| Compound | Symmetry | Theory | Modulus of rigidity (G) [GPa] | Young's modulus E [GPa] | measured |
|---|---|---|---|---|---|
| tetragonal Mn₃Cu | P4/nmm | DFT-r2SCAN | 56 | 141 | - |
| orthorhombic LiRuGe | Cmcm | DFT-r2SCAN | 75 | 190 | - |
| tetragonal Nb₅Ge₃ | - | DFT-r2SCAN | 102 | 260 | - |
| FeCoSb | F-43m | DFT-r2SCAN | 61 | 160 | - |
| orthorhombic LiSiPS | Pca2₁ | DFT-r2SCAN | 29 | 73 | - |
| monoclinic AsS₂ | P2₁ | r²SCAN+rVV10 | 12 | 30 | - |
| tetragonal Ni₂Ti₃N₃ | I4/mmm | DFT-PBEsol | 148 | 373 | - |
| trigonal Ca₂MgO₃ | P3̄m1 | DFT-r2SCAN | 83 | 205 | - |
| tetragonal MgCoGe | P4/nmm | DFT-r2SCAN | 57 | 141 | - |
| rhombohedral Nb₃Mo₉Mn₈C₄ | R32 | DFT-r2SCAN | 104 | 265 | - |
| cubic Mn₄Ni₃CuAs₄ | P4̄3m | DFT-r2SCAN | 46 | 122 | - |
| tetragonal FeThN₂ | P4/mmm | DFT-r2SCAN | 105 | 267 | - |
| orthorhombic NiAl₅O₆(OH)₆ | Pmn2₁ | r²SCAN+U | 98 | 239 | - |
| B5C2 | Pnma | DFT-r2SCAN | 237 | 543 | - |
| orthorhombic Zr₃N | Pnma | DFT-r2SCAN | 68 | 174 | - |
| orthorhombic dicalcium stannide | - | DFT-r2SCAN | 19 | 49 | - |
| triclinic Mg₂MnAl₂V₃O₂(PO₄)₄(OH)F | P1 | r²SCAN+U | 34 | 85 | - |
| tetragonal Mn₄SnTe₂ | I4/mmm | r²SCAN+rVV10 | 16 | 40 | - |
| orthorhombic MnFeB₄ | Cmmm | DFT-r2SCAN | 133 | 329 | - |
| cubic Ta₁₅CrC₁₆ | Im3̄m | DFT-r2SCAN | 222 | 545 | - |
| trigonal KBaLaTi₂ReO₉ | P3m1 | r²SCAN+U | 106 | 268 | - |
| tetragonal Fe₃CoAl₄ | I4/mmm | DFT-r2SCAN | 88 | 217 | - |
| tetragonal VCo₄ | I4/m | DFT-r2SCAN | 102 | 261 | - |
| Fe2O3 | Pc | r²SCAN+U | 67 | 178 | Fe2O3 (hematite, R-3c): shear modulus 91 GPa (298 K), Young's modulus 275 GPa |